Computed values

gaseous HMe-amd, name: N,N'-dimethylacetamidine by ωB97X-D3(BJ) -> least positive Hirshfeld charge on one CH3 group 0.04 e, most positive Hirshfeld charge on one CH3 group 0.08 e, Hirshfeld charge on the N atom that bears no H -0.26 e, Hirshfeld charge on the C atom that bears no H 0.10 e, Hirshfeld charge on the NH group -0.02 e
gaseous i-C4H10⁺, doublet, cation of: isobutane by ωB97X-D3(BJ) -> least positive Hirshfeld charge on one CH3 group 0.20 e, most positive Hirshfeld charge on one CH3 group 0.39 e, Hirshfeld charge on the CH group 0.20 e, lowest Hirshfeld spin population on one CH3 group 0.12, highest Hirshfeld spin population on one CH3 group 0.48, Hirshfeld spin population on the CH group 0.29
gaseous Hdmamp, name: 1-dimethylamino-2-methyl-2-propanol by ωB97X-D3(BJ) -> least positive Hirshfeld charge on one CH3 group 0.00 e, most positive Hirshfeld charge on one CH3 group 0.06 e, Hirshfeld charge on the N atom -0.15 e, Hirshfeld charge on the CH2 group 0.06 e, Hirshfeld charge on the C atom that bears no H 0.05 e, Hirshfeld charge on the OH group -0.11 e
gaseous tBu-dad⁻, doublet, anion of: 1,4-di-tert-butyl-1,4-diazabutadiene by ωB97X-D3(BJ) -> least positive Hirshfeld charge on one CH3 group -0.05 e, most positive Hirshfeld charge on one CH3 group -0.03 e, Hirshfeld charge on each C atom that bears no H -0.04 e, Hirshfeld charge on each N atom -0.30 e, Hirshfeld charge on each CH group -0.05 e, lowest Hirshfeld spin population on one CH3 group 0.01